Simulation summary

We ran r2SCAN with half a core hole on the O atom (of those within 4 Å) whose 1s level changes most at an O vacancy (charge +2) in amorphous InGaZnO4 (cooled at 270 K/ps) (remark: such values missed their lab check; a learned potential made the glass; some sites aren't minima in HSE06; some sites include a lasting rearrangement of the glass) and found that its shift in the centre of gravity of the O K-edge absorption with respect to the same atom in the absence of the defect, mean across 34 sites is -0.05 eV, its O K-edge XANES centroid shift vs. the same atom without the defect (min of 34 sites) is -0.86 eV, its O K-edge absorption centroid shift relative to the same atom without the defect, maximum over 34 sites is 0.67 eV, its variability (1 SD) of the shift in the intensity-weighted mean energy of the O K-edge absorption across 34 sites is 0.33 eV, its defect-induced shift of the O K-edge XANES centroid for the same atom (mean of the 4 sites with 2 In + 1 Ga coordination) is -0.22 eV and its defect-induced shift of the O K-edge XANES centroid for the same atom (mean of the 3 sites with 2 In + 2 Zn coordination) is 0.09 eV.